Calculated properties

Compound, Symmetry, Case, Functional, Remark, Result, lab value
cassiterite (SnO₂), -, Sn-site In, HSE06, a lower state may be missing; a charge may not be stable; the carriers may be the host's own; the host's gap may be too narrow; not checked against measurements, (0/1+) defect level above the top of the valence band 0.03 eV; (0/1+) defect level below the bottom of the conduction band 2.84 eV, -
Ge on Sn's site in free-standing monolayer SnS (puckered), -, -, HSE06, the defect holds the carrier little better than the perfect sheet does; one charge is never the lowest in HSE06 (negative U); such values missed their lab check, (0/1+) defect level above the top of the valence band -0.09 eV; (0/1+) defect level below the bottom of the conduction band 2.32 eV; (+1/0) transition level referenced to vacuum -5.30 eV, -
α-quartz SiO₂, -, "Si-site Ir, spin-polarized, total moment 1 μB at charge state -2 and 2 μB at charge state -3, not the lowest-energy structure but a metastable one at charge state -2", DD-r2SCAN, the spin is unsure; an unsure charge correction, (3-/2-) defect level above the top of the valence band 8.14 eV; (3-/2-) defect level below the bottom of the conduction band 2.44 eV, -
GaN, -, Ga-site Ir, HSE06, "spin-orbit coupling matters here, and is left out; less sure for a partly filled d or f shell; the host's gap may be too narrow", (1+/2+) defect level above the top of the valence band 1.36 eV; (1+/2+) defect level below the bottom of the conduction band 1.85 eV; (0/1+) defect level above the top of the valence band 1.92 eV; (0/1+) defect level below the bottom of the conduction band 1.29 eV; (1-/0) defect level above the top of the valence band 2.56 eV; (1-/0) defect level below the bottom of the conduction band 0.65 eV, -
ZnO, -, "Zn vacancy paired with Zn-site Li, ground-state structure at each charge state q", HSE06, not checked against measurements, (2-/1-) defect level above the top of the valence band 1.11 eV; pressure coefficient of ε(-1/-2) − EV -6 meV/GPa; pressure coefficient of the energy separation from the (-1/-2) level up to the CBM 22 meV/GPa, -
Ga-site Sb in free-standing GaS single layer, -, -, r2SCAN+rVV10, such values missed their lab check, (1+/2+) defect level above the top of the valence band 0.10 eV; (1+/2+) defect level below the bottom of the conduction band 2.70 eV; (+2/+1) transition level referenced to vacuum -6.39 eV; (0/1+) defect level above the top of the valence band 0.77 eV; (0/1+) defect level below the bottom of the conduction band 2.04 eV; (+1/0) transition level referenced to vacuum -5.73 eV, -
4H-SiC, P63mc, "Er on Si's site, on the 2a site with 4 C neighbours at a mean 1.88 Å", HSE06, the host's gap may be too narrow; not checked against measurements; 4f levels left out, (0/1+) defect level above the top of the valence band 0.22 eV; (0/1+) defect level below the bottom of the conduction band 2.92 eV; (1-/0) defect level above the top of the valence band 0.71 eV; (1-/0) defect level below the bottom of the conduction band 2.43 eV, "SiC (4H, P63mc): defect level above the valence band 0.75 eV (for Er, donor, DLTS)"
β-Si₃N₄, No. 176, "N-site Ge, N site with Si coordination number 3 and average bond distance 1.73 Å, supercell moment 0 μB for charge +3, 1 μB for charge +2, metastable atomic arrangement for charge +3", r²SCAN, one charge is never the lowest (negative U); one charge would lose its carrier to a band; this method missed its lab check, (2+/3+) defect level above the top of the valence band -0.48 eV; (2+/3+) defect level below the bottom of the conduction band 5.47 eV, -
ZrO₂, No. 29, Zr-site Ru, DD-RSH-CAM, less sure for a partly filled d or f shell, (4-/2-) defect level above the top of the valence band 5.26 eV; (4-/2-) defect level below the bottom of the conduction band 1.21 eV, -
zinc-blende BP, F-43m, Ni on B's site, DD-RSH-CAM, less sure for a partly filled d or f shell; this method missed its lab check, (0/1+) defect level above the top of the valence band 0.16 eV; (0/1+) defect level below the bottom of the conduction band 1.79 eV; (1-/0) defect level above the top of the valence band 0.97 eV; (1-/0) defect level below the bottom of the conduction band 0.98 eV, -
BN, F-43m, interstitial Ru, G₀W₀@r2SCAN + r2SCAN relaxation energies, a lower state may be missing; less sure for a partly filled d or f shell; an unsure finite-size correction; a charge may not be stable; the host's gap may be too narrow; not converged with the cell's size; not checked against measurements, (1+/2+) defect level above the top of the valence band 3.99 eV, -
cubic diamond (C), -, Mo interstitial, HSE06, a lower state may be missing; not converged with the cell's size; less sure for a partly filled d or f shell; the host's gap may be too narrow; this method missed its lab check, (0/1+) defect level above the top of the valence band 0.81 eV; (0/1+) defect level below the bottom of the conduction band 4.48 eV; (1-/0) defect level above the top of the valence band 4.90 eV; (1-/0) defect level below the bottom of the conduction band 0.40 eV, -
HfZrO4, P21, "Cr on Zr's site, an ordered alloy", G₀W₀@r2SCAN + r2SCAN relaxation energies, less sure for a partly filled d or f shell; the host's gap may be too narrow; not converged with the cell's size; not checked against measurements, (1+/2+) defect level above the top of the valence band 0.90 eV, -
ordered Ge₀.₂₅Si₀.₇₅, No. 115, "Ge-site Zn, chemically ordered alloy", DD-RSH-CAM, may be too deep; a charge may not be stable; this method missed its lab check, (2-/1-) defect level above the top of the valence band 0.65 eV; (2-/1-) defect level below the bottom of the conduction band 0.25 eV, -
Ag_Se defect in a free-standing 2H-MoSe₂ monolayer, -, -, rev-vdW-DF2, such values missed their lab check, (0/1+) defect level above the top of the valence band 0.47 eV; (0/1+) defect level below the bottom of the conduction band 1.03 eV; (+1/0) transition level referenced to vacuum -5.07 eV; (1-/0) defect level above the top of the valence band 1.33 eV; (1-/0) defect level below the bottom of the conduction band 0.16 eV; (0/-1) transition level referenced to vacuum -4.20 eV, -
As_Se in free-standing monolayer 1T-ZrSe₂, -, -, HSE06, such values missed their lab check, (1-/1+) defect level above the top of the valence band 0.33 eV; (1-/1+) defect level below the bottom of the conduction band 0.87 eV; (+1/-1) transition level referenced to vacuum -5.84 eV, -
CaF₂, No. 225, F-site Si, DD-RSH-CAM, the host's gap may be too wide, (2+/3+) defect level above the top of the valence band 8.35 eV; (2+/3+) defect level below the bottom of the conduction band 4.99 eV; (1+/2+) defect level above the top of the valence band 8.74 eV; (1+/2+) defect level below the bottom of the conduction band 4.60 eV; (1-/1+) defect level above the top of the valence band 9.66 eV; (1-/1+) defect level below the bottom of the conduction band 3.68 eV, -
sapphire (Al₂O₃), -, C interstitial, G₀W₀@r2SCAN + r2SCAN relaxation energies, a lower state may be missing; an unsure finite-size correction; the host's gap may be too narrow; not converged with the cell's size; not checked against measurements, (2+/4+) defect level above the top of the valence band 3.86 eV, -
wurtzite BeO, No. 186, Ni interstitial, DD-RSH-CAM, a lower state may be missing; less sure for a partly filled d or f shell; the host's gap may be too wide; this method missed its lab check, (2-/1-) defect level above the top of the valence band 10.04 eV; (2-/1-) defect level below the bottom of the conduction band 1.63 eV, -
HfO₂, No. 29, "O-site F, O site with Hf coordination number 3 and average bond distance 2.10 Å, supercell moment 1 μB for charge 0, 0 μB for charge -1, metastable atomic arrangement for charge 0", r²SCAN, one charge is never the lowest (negative U); this method missed its lab check, (1-/0) defect level above the top of the valence band 4.58 eV; (1-/0) defect level below the bottom of the conduction band 0.35 eV, -
α-Sb₂Te₃, -, "Te-site C, 6c site, 3-fold coordinated by antimony, average site–Sb distance 3.00 Å", DD-RSH-CAM + a hydrogenic model with r2SCAN's band mass, "an unsure finite-size correction; spin-orbit coupling matters here, and is left out; this method missed its lab check", (1-/0) defect level above the top of the valence band 0.00 eV; (1-/0) defect level below the bottom of the conduction band 0.28 eV; (2-/1-) defect level above the top of the valence band 0.00 eV; (2-/1-) defect level below the bottom of the conduction band 0.28 eV, -
Si₂N₂O, No. 36, "H interstitial, ground-state structure at each charge state q", DD-r2SCAN, not checked against measurements, (1-/1+) defect level above the top of the valence band 4.72 eV; pressure coefficient of ε(+1/-1) − EV 28 meV/GPa; pressure coefficient of the energy separation from the (+1/-1) level up to the CBM 36 meV/GPa, -
anatase TiO2, I41/amd, interstitial Pt, DD-RSH-CAM, "a lower state may be missing; spin-orbit coupling matters here, and is left out; less sure for a partly filled d or f shell; this method missed its lab check", (2+/4+) defect level above the top of the valence band 2.37 eV; (2+/4+) defect level below the bottom of the conduction band 2.29 eV, -
zinc-blende AlAs, F-43m, Nb on Al's site, HSE06, less sure for a partly filled d or f shell, (0/1+) defect level above the top of the valence band 0.69 eV; (0/1+) defect level below the bottom of the conduction band 1.40 eV, -
rutile MgF₂, No. 136, F-site N, r2SCAN with HSE06 band edges, an unsure finite-size correction; a charge may not be stable; the host's gap may be too narrow, (2+/3+) defect level above the top of the valence band 1.97 eV; (2+/3+) defect level below the bottom of the conduction band 7.50 eV, -
Zn2SnO4, P4122, "Sb on Zn's site, on the 4c site with 4 O neighbours at a mean 1.99 Å", r2SCAN with HSE06 band edges + a hydrogenic model with r2SCAN's band mass, the host's gap may be too narrow, (0/1+) defect level above the top of the valence band 3.24 eV; (0/1+) defect level below the bottom of the conduction band 0.03 eV, -
beta-Ga2O3, C2/m, "Cr on Ga's site, on the Ga site with 4 O neighbours at a mean 1.84 Å, net spin 1 μB at charge +2 and 2 μB at charge +1, in a metastable form at charge +1", HSE06, -, (1+/2+) defect level above the top of the valence band 1.06 eV; (1+/2+) defect level below the bottom of the conduction band 3.15 eV, -
zircon (ZrSiO₄), -, Si-site As, G₀W₀@r2SCAN + r2SCAN relaxation energies, the host's gap may be too narrow; a doubtful quasiparticle; not converged with the cell's size; not checked against measurements, (1-/1+) defect level above the top of the valence band 4.77 eV, -
rhombohedral MoS₂, -, Mo-site Al, r2SCAN+rVV10 with HSE06 band edges, a charge may not be stable; an unsure finite-size correction; this method missed its lab check, (3-/2-) defect level above the top of the valence band 1.33 eV; (3-/2-) defect level below the bottom of the conduction band 0.10 eV, -
single-atom H adsorbate on free-standing puckered GeS monolayer, -, -, r2SCAN+rVV10, such values missed their lab check, (1-/1+) defect level above the top of the valence band 1.13 eV; (1-/1+) defect level below the bottom of the conduction band 0.85 eV; (+1/-1) transition level referenced to vacuum -4.21 eV, -
Ge4Se3S, P-1, "interstitial Cl, an ordered alloy", G₀W₀@r2SCAN + r2SCAN+rVV10 relaxation energies, a lower state may be missing; not converged with the cell's size; not checked against measurements, (1-/1+) defect level above the top of the valence band 0.72 eV, -
diamond cubic Si, Fd-3m, "interstitial Nb, net spin 2 μB at charge +1 and 1 μB at charge 0", HSE06, -, (0/1+) defect level above the top of the valence band 0.59 eV; (0/1+) defect level below the bottom of the conduction band 0.55 eV, "Si (Fd-3m): defect level above the valence band 0.62 eV (for Nb, donor, interstitial), defect level below the conduction band 0.62 eV (single crystal, for Nb, donor, interstitial, DLTS)"